We ran r²SCAN+rVV10 on the reaction Hf(NMe2)4 → Hf(NMe2)3* + NMe2* (with further changes of bonds; Hf(NMe2)4 = tetrakis(dimethylamido)hafnium) on bare NiSi(010), in the setting Pnma, whose b is the shortest axis (1.13 nm² cell) (remark: crowded by its periodic images; other bonds change too; the slab has a lower form) and found that its Bader charge of the reacting Ni atom at the transition state is -0.28 e, its Bader charge of the reacting Hf atom at the transition state is 2.03 e and its Bader charge of the reacting N atom at the transition state is -1.09 e.